Calculated properties

an unsupported (101) nanosheet comprising 6 cationic layers of t-ZrO<sub>2</sub> (P42/nmc) (hkl for a 3.6 × 3.6 × 5.2 Å cell, adsorbate-free, 1 Zr → Sr substitution + 1 O vacancy per 45 Å² cell, Sr in cation layer 2 (surface = 1)) was studied in r2SCAN+rVV10 (remark: not checked against measurements), where its ECN_av(Sr) equals 7.8, its average bond length around strontium equals 2.464 angstrom, its average atoms-in-molecules (AIM) charge on strontium equals 1.60 e, its closest Sr-to-O-vacancy distance equals 4.04 angstrom and its average change in host bond vectors far from the dopant sites equals 0.03 angstrom.
Within r2SCAN+rVV10, a free-standing (100) slab of polar orthorhombic (Pca21) Hf<sub>0.5</sub>Zr<sub>0.5</sub>O<sub>2</sub> with 6 cation layers (polar axis c, Hf and Zr in alternate planes, 1×2 cell, bare, doped with 1 Sr for Hf and 1 O vacancy per 51 Å² cell, dopants in the outermost cation layer at the face with the lower vacuum level before doping) (remark: not checked against measurements) is found to have an ECN_av(Sr) of 4.9, an average bond length around strontium of 2.517 angstrom, an average atoms-in-molecules (AIM) charge on strontium of 1.65 e, a closest Sr-to-O-vacancy distance of 2.29 angstrom and an average change in host bond vectors far from the dopant sites of 0.02 angstrom.